- MgCdSSe (Cm): HSE06 calculated width of the largest electronic gap close to EF 2.606 eV, calculated E_gap (HOMO-LUMO) 2.606 eV
- Hf4ZnC2Sb (P-6m2), niobium-on-hafnium substitution (site 1 of 2), substituted fraction x = 1/16: r²SCAN cell parameter a 3.318 Å, c 13.95 Å, ⟨d⟩ from the doped site to its 3 NNs 2.240 Å, lattice volume change on a per-atom basis -0.567 %
- Ta6W5Co (Immm): mTASK average DOS within approximately ±0.4 eV of the Fermi level 0.556 states/eV per atom
- Sr2CaPt7Si2 (C2/m), potassium-on-strontium substitution, substituted fraction x = 1/6: HSE06 average DOS within approximately ±0.4 eV of the Fermi level 0.268 states/eV per atom
- HfPd3Te7Se (P3m1), bromine-on-tellurium substitution (site 2 of 7), substituted fraction x = 1/21: r2SCAN+rVV10 cell parameter a 3.978 Å, c 22.66 Å, ⟨d⟩ from the doped site to its 3 NNs 2.768 Å, lattice volume change on a per-atom basis 0.287 %
- Ag2CuSbTe4 (I-42m), (100) surface plane, 15.5-Å-thick slab: r²SCAN average DOS within approximately ±0.2 eV of the Fermi level 0.458 states/eV per atom
- ZrGaAl2 (P4/mmm), neutral zirconium monovacancy, 32 atoms/cell: r²SCAN average DOS within approximately ±0.4 eV of the Fermi level 0.329 states/eV per atom
- Zr2Cu3Al (Fmmm): r²SCAN heat of formation -0.2 eV/atom
- WPtCu (P4/nmm), (100) surface plane, 4.1-Å-thick slab: GGA-PBEsol average DOS within approximately ±0.2 eV of the Fermi level 0.830 states/eV per atom
- Ca2LaAg2Ge2 (R-3m): r²SCAN average DOS within approximately ±0.2 eV of the Fermi level 0.305 states/eV per atom
- NaGeSb (P63mc), (10-10) surface plane, 3.5-Å-thick slab: HSE06 calculated minimum direct band gap 0.998 eV
- Ta2Ni2GeSi (Pmc21), (110) surface, 9.8 Å film: r²SCAN workfunction 5.1 eV